When trigonal ordered InTe₀.₂₅Se₀.₃₇₅S₀.₃₇₅ (space group No. 156) is calculated with PBE+D3(BJ), the formation energy is -0.45 eV per atom. We ran r2SCAN+rVV10 on monoclinic In₆Se₅S (space group No. 8) (remark: doubtful: it includes the strain energy of another functional's geometry) and found that its formation energy is -0.66 eV per atom.